rhombohedral SrHf3P4 in No. 166 was studied in r²SCAN, where its formation energy equals -1.39 eV atom⁻¹.
rhombohedral Bi2TeS2 in No. 166 was studied in r2SCAN+D3, where its formation energy equals -0.31 eV atom⁻¹.